Simulation summary

[PBEsol] ScHf2Zr4Ti (space group P4/mmm), V substituting for Ti, 1 in 4: a-axis lattice constant = 4.403 angstrom, unit cell dimension c = 8.782 angstrom, average nearest-neighbor distance at the 12-coordinate dopant site = 3.064 angstrom, ΔV_atom/V_atom = -0.474 %
[r2SCAN] Ca2Ag4ZnAl3 (space group P-4m2), lead at the silver position (site 3 of 3), site fraction 1/16: a-axis lattice constant = 4.394 angstrom, unit cell dimension c = 10.85 angstrom, average nearest-neighbor distance at the 5-coordinate dopant site = 2.824 angstrom, ΔV_atom/V_atom = 1.575 %